Computed values

With HSEsol, we obtain for As$_2$Rh$_2$SiTe [P2$_1$, no. 4] a calculated least direct gap of 1.02 eV and a density of 8.04 g/cm³.